* orthorhombic ordered Ba0.5Sr0.5TiO3 [Amm2, #38], oxygen-site nitrogen (N_O) (site 4 of 4), N doping level: 16.7%: HSEsol calculated widest band gap in the vicinity of the Fermi level 0.444 eV, calculated E_LUMO − E_HOMO 0.000 eV, net spin magnetization integrated over the cell 1 μB, highest spin moment of any atom 0.567 μB; vs lab value: Ba0.5Sr0.5TiO3 (alloy, Pm-3m): optical gap 3.96 eV (film)
* orthorhombic Nb2 O8 Ta1 Ti1 [Pmmm, #47]: LAK (remark: doubtful: it includes the strain energy of another functional's geometry) energy of mixing ΔE_mix (reference states: TaNb3O8 and TaTi3O8, both in space group Pmmm) -2.929 meV atom⁻¹